Computed values

MgHf2C (space group R3m) | MACE-MPA-0 (machine-learned potential) | E$_f$: -0.51 eV per atom
Ba3As2P4N8O6 (space group P-1), -1.2% uniaxial strain along [001] | DFT-LDA | computed electronic band gap: 3.69 eV
Ga$_3$AlSeTe$_3$S$_2$ (space group Cm, monoclinic) | HSE | computed electronic band gap: 0.67 eV
Ba$_2$Sr$_2$As$_2$O (space group I4/mmm, tetragonal) | MACE-MPA-0 (machine-learned potential) | incompressibility: 40 GPa